At the r2SCAN+U level, Sr3MnTc2O9 in C2/c shows a shear modulus of 72 GPa and a Young's modulus of 189 GPa.
According to r2SCAN+rVV10, O$_{2}$Te in Pnma, orthorhombic has a magnetic moment of 0.00 μB per atom.
At the DFT (r2SCAN) level, Cu$_{5}$O$_{25}$Ta$_{4}$Ti$_{5}$V in P2$_{1}$, monoclinic shows a theoretical band gap of 0.71 eV.
According to DFT (r2SCAN), the (1 0 1) face of BiF$_{3}$OPb in P4/nmm, tetragonal has a surface energy of 0.34 J/m².
At the rev-vdW-DF2 level, S$_{6}$SbScSn$_{2}$ in P1, triclinic shows a volume of 23.5 Å³ per atom.
According to hybrid DFT (HSE06), K8Ag2WS8 in C2 has a theoretical least direct gap of 2.03 eV and a theoretical band gap with spin-orbit coupling of 1.94 eV.
According to DFT (r2SCAN), Ga3AlO6 in P-1 has an energy above competing phases of 2 meV/atom and a cohesive energy of 5.31 eV/atom.
At the DFT (r2SCAN) level, Co5Al in Cmmm shows a bulk modulus of 187 GPa.
At the r2SCAN+rVV10 level, Ir$_{2}$O$_{6}$Sb$_{3}$ in P2$_{1}$/c, monoclinic (no spin) shows a volume of 12.7 Å³ per atom.
According to DFT (r2SCAN), CuNiO$_{3}$ in P2$_{1}$/m, monoclinic has a theoretical least direct gap of 0.76 eV.
According to DFT (r2SCAN), the (2 1 0) face of T1-Mo$_{5}$Si$_{3}$ has a work function of 4.51 eV.
According to DFT (r2SCAN), Sn in I4/mmm, tetragonal (no spin) has a density of 6.38 g/cm³, a cohesive energy of 3.11 eV/atom and a states at Fermi level of 0.472 per eV per atom. When Sn (I41/amd) is measured, the cohesive energy is 3.12 eV per atom (heats of formation). When Sn (phase not stated) is measured, the density is 7.3 g/cm³ (293 K, higher of two allotrope values).
According to r2SCAN+rVV10, As$_{5}$CdCuSi$_{3}$ in P1, triclinic has a theoretical band gap of 0.00 eV.
At the r2SCAN+U, by a search for non-collinear orders level, SrMn3O4 in P-43m shows a net moment with spins free to turn of 0.00 μB per formula unit.
At the r2SCAN+U+rVV10 level, NiSn2O5 in P21/m shows a theoretical least direct gap of 1.39 eV.
At the DFT (r2SCAN) level, the (2 0 1) face of Al$_{3}$Pt$_{2}$Si in P4/nmm, tetragonal shows a surface energy of 1.41 J/m².
According to DFT (r2SCAN), Al$_{3}$GeMn in Pmm2, orthorhombic has a volume of 16.4 Å³ per atom.
At the r2SCAN+U+rVV10 level, C$_{2}$CrMgO$_{6}$ in C2/c, monoclinic shows a density of 2.94 g/cm³ and an energy above competing phases of 146 meV/atom.
According to r2SCAN+U, AlFe$_{2}$O$_{6}$V in Pna2$_{1}$, orthorhombic has a theoretical band gap of 1.22 eV.
At the r2SCAN+rVV10 level, S$_{5}$WZr in Pc, monoclinic shows a density of 5.12 g/cm³, an energy above competing phases of 55 meV/atom and a cohesive energy of 5.41 eV/atom.
At the DFT (r2SCAN) level, B$_{2}$K$_{3}$O$_{12}$OsTa$_{2}$ in Ima2, orthorhombic shows a formation energy of -2.48 eV per atom.
At the DFT (r2SCAN) level, ScMoN2 in P63/mmc shows a density of 6.71 g/cm³, an energy above competing phases of 136 meV/atom, a cohesive energy of 6.04 eV/atom and a states at Fermi level of 0.76 per eV per atom.
At the DFT (r2SCAN) level, CVZn in P1, triclinic shows a magnetic moment of 0.00 μB per atom.
According to r2SCAN+U, Cu$_{2}$FeGaO$_{7}$Rh$_{2}$ in R3m, rhombohedral (remark: the magnetic order is undecided) has a magnetic moment of 0.00 μB per atom.